First-principles data

[r²SCAN+rVV10] BSG (Si30B8O72, B:Si = 4:15), reaction B-O + HF → B-F + H-O of one molecule with one B-O bond, at one 1.37 Å bond picked for a low transition state, with the attacked B bonded to 3 O, and the leaving O to 1 B and 1 Si at an angle of 124° to the bond, at the transition state (remark: the glass is a bond-switching model): imaginary frequency ν‡ with the rest of the glass network frozen = 862 cm⁻¹, leaving-group distance d(B–O_lg) at the attacked B = 1.54 Å, B···F separation of the attacked centre and the guest molecule's F = 1.71 Å, F–H distance (F from the molecule, H the transferred atom) = 1.15 Å, separation between the departing oxygen and the hydrogen being transferred = 1.24 Å
[r²SCAN+rVV10] borophosphosilicate glass (BPSG) with 3 B and 2 P atoms per 14 Si atoms (Si28B6P4O75 cell), reaction P-O + HF → P-F + H-O of one molecule with one P-O bond, at the transition state for a representative 1.56 Å P–O bond, attacked P coordinated by 4 O, leaving O by 1 P and 1 Si at 151° to the bond (remark: the glass is a bond-switching model; other bonds change too; the highest of 3 saddles; the H passes by way of another atom; a higher saddle may lie on the way): imaginary frequency ν‡ with the rest of the glass network frozen = 209 cm⁻¹, leaving-group distance d(P–O_lg) at the attacked P = 2.22 Å, P···F separation of the attacked centre and the guest molecule's F = 1.58 Å, F–H distance (F from the molecule, H the transferred atom) = 3.16 Å, separation between the departing oxygen and the hydrogen being transferred = 1.48 Å
[r²SCAN+rVV10] carbon-doped oxide (SiCOH) with two CH3 for every three Si (amorphous Si27C18O45H54 model), reaction Si-CH3 + HBr → Si-Br + CH4 of one molecule with one Si-CH3 bond, at one 1.85 Å bond picked for a low product, with the attacked Si bonded to 3 O and 1 C, and the leaving C to 3 H and 1 Si at angles of 111°, 111° and 111° to the bond, at the transition state (remark: the glass is a bond-switching model): imaginary frequency ν‡ with the rest of the glass network frozen = 175 cm⁻¹, leaving-group distance d(Si–C_lg) at the attacked Si = 2.36 Å, Si···Br separation of the attacked centre and the guest molecule's Br = 3.35 Å, Br–H distance (Br from the molecule, H the transferred atom) = 2.14 Å, separation between the departing carbon and the hydrogen being transferred = 1.19 Å
[r²SCAN+rVV10] Si40O40N18C10H14 model of amorphous SiOCN with 11 at.% hydrogen, reaction Si-O + NH3 → Si-NH2 + H-O of one molecule with one Si-O bond, at one 1.65 Å bond picked for a low transition state and for a low product, with the attacked Si bonded to 2 O and 2 N, and the leaving O to 2 Si at an angle of 134° to the bond, at the transition state (remark: the glass is a bond-switching model): imaginary frequency ν‡ with the rest of the glass network frozen = 105 cm⁻¹, leaving-group distance d(Si–O_lg) at the attacked Si = 2.63 Å, Si···N separation of the attacked centre and the guest molecule's N = 1.84 Å, N–H distance (N from the molecule, H the transferred atom) = 1.09 Å, separation between the departing oxygen and the hydrogen being transferred = 1.65 Å